First-principles data

- Hf2TiO6 (P42/mnm), (001) surface, 18.7 Å film: DFT (LDA) (remark: doubtful: it includes the strain energy of another functional's geometry) surface energy 2.27 J/m²
- (10-10) In4Ag2PdLa surface (R-3m), 6.7-Å-thick slab: MACE-MPA-0 (machine-learned potential) surface energy 0.70 J/m²
- Ta8Nb (I4/mmm), (110) surface, 7.0 Å film: MACE-MPA-0 (machine-learned potential) surface energy 2.26 J/m²
- (110) ordered InP0.25As0.75 surface (Pmn21), 8.3-Å-thick slab: PET-MAD-S 1.6+D3(BJ) (machine-learned potential) surface energy 0.94 J/m²